Calculated properties

| Compound | System | Theory | Remark | q_Hirshfeld(Fe) [e] | Hirshfeld charge on each CO ligand [e] | sum of Hirshfeld atomic charges over the PF₃ ligand [e] | Hirshfeld spin population on the Fe atom | Hirshfeld spin density on each carbonyl ligand | Stockholder spin population of the PF3 ligand |
|---|---|---|---|---|---|---|---|---|---|
| gaseous Fe(CO)3(PF3)⁺ | doublet, cation of: tricarbonyl(trifluorophosphine)iron | ωB97X-D3(BJ) | a ground state's spin is unsure | 0.13 | 0.17 | 0.34 | 1.07 | -0.02 | -0.01 |